Computed values

Q: What does PBE0-D3(BJ)//ωB97X-D3(BJ) give for the gas-phase dissociative ionization e⁻ + 1-C4H8 → C2H5⁺ + C2H3 + 2 e⁻ (parent molecule: 1-butene)?
A: The 0 K thermochemical threshold energy is 12.29 eV.

Q: What does PBE0-D3(BJ)//ωB97X-D3(BJ) give for the gas-phase dissociative ionization e⁻ + WCl5(NCMe) → WCl4(NCMe) + Cl⁺ + 2 e⁻ (NCMe: acetonitrile) (remark: not checked against measurements)?
A: The 0 K thermochemical threshold energy is 15.57 eV.

Task: estimate the PBE0-D3(BJ)//ωB97X-D3(BJ) result for the electron-impact fragmentation of GeF2(OH)2 gas into the cation GeF(OH)2⁺ and the atomic anion F⁻ (remark: not checked against measurements).
Answer: 0 K thermochemical threshold energy 10.45 eV

Q: What does B2GP-PLYP-D3(BJ)//ωB97X-D3(BJ) give for the dissociative attachment process e + HCS → S + CH⁻ in the gas phase (remark: not checked against measurements)?
A: The 0 K thermochemical threshold energy is 4.79 eV.

Task: estimate the CCSD(T)//ωB97X-D3(BJ) result for the gas-phase dissociative electron attachment e⁻ + MeSO3H → CH3SO3 + H⁻ (parent molecule: methanesulfonic acid) (remark: not checked against measurements).
Answer: 0 K thermochemical threshold energy 3.91 eV

Q: What does PBE0-D3(BJ)//ωB97X-D3(BJ) give for the gas-phase ion-pair formation e⁻ + SiH2(nPr) → SiH(nPr)⁺ + H⁻ + e⁻ (remark: not checked against measurements)?
A: The 0 K thermochemical threshold energy is 9.99 eV.

Q: What does CCSD(T)//ωB97X-D3(BJ) give for the gas-phase dissociative ionization e⁻ + AuMe(NH3) → AuMe⁺ + NH3 + 2 e⁻ (remark: not checked against measurements)?
A: The 0 K thermochemical threshold energy is 10.72 eV.

Q: What does B2GP-PLYP-D3(BJ)//ωB97X-D3(BJ) give for the gas-phase dissociative electron attachment e⁻ + ZnEt(nBu) → Zn(nBu) + C2H5⁻ (remark: not checked against measurements)?
A: The 0 K thermochemical threshold energy is 3.12 eV.

Task: estimate the B2GP-PLYP-D3(BJ)//ωB97X-D3(BJ) result for the gas-phase dissociative electron attachment e⁻ + GeH3(NEt2) → GeH2(NEt2)⁻ + H (remark: not checked against measurements).
Answer: 0 K thermochemical threshold energy 1.83 eV

Q: What does PBE0-D3(BJ)//ωB97X-D3(BJ) give for dissociative electron ionisation of an isolated AlH(OH2) molecule giving neutral Al(OH2), H⁺ and 2 outgoing electrons (remark: not checked against measurements; a structure keeps a stray imaginary mode)?
A: The 0 K thermochemical threshold energy is 16.55 eV.

Q: What does B2GP-PLYP-D3(BJ)//ωB97X-D3(BJ) give for the gas-phase ion-pair formation e⁻ + Ga(O2CH) → Ga⁺ + O2CH⁻ + e⁻ (remark: not checked against measurements)?
A: The 0 K thermochemical threshold energy is 7.28 eV.

Task: estimate the PBE0-D3(BJ)//ωB97X-D3(BJ) result for the gas-phase dissociative ionization e⁻ + Ir(acac)(chd) → Ir(acac) + chd⁺ + 2 e⁻ (acac: acetylacetonato, chd: 1,3-cyclohexadiene) (remark: not checked against measurements).
Answer: 0 K thermochemical threshold energy 12.16 eV

Q: What does CCSD(T)//ωB97X-D3(BJ) give for dissociative electron ionisation of an isolated GeOI2 molecule giving neutral GeOI, I⁺ and 2 outgoing electrons (remark: not checked against measurements)?
A: The 0 K thermochemical threshold energy is 12.31 eV.

Q: What does r²SCAN-D4//ωB97X-D3(BJ) give for the gas-phase dissociative ionization e⁻ + Hf(CH2SiMe3)Cl3 → Hf(CH2SiMe3)Cl2⁺ (rearranged) + Cl + 2 e⁻ (remark: not checked against measurements)?
A: The 0 K thermochemical threshold energy is 11.09 eV.

Task: estimate the B2GP-PLYP-D3(BJ)//ωB97X-D3(BJ) result for dissociative attachment of a free electron to an isolated SI molecule producing S and I⁻ (remark: not checked against measurements).
Answer: 0 K thermochemical threshold energy -0.81 eV

Task: estimate the r²SCAN-D4//ωB97X-D3(BJ) result for the gas-phase dissociative electron attachment e⁻ + SiMe2(NHMe) → SiMe2 + NHMe⁻ (remark: not checked against measurements).
Answer: 0 K thermochemical threshold energy 3.01 eV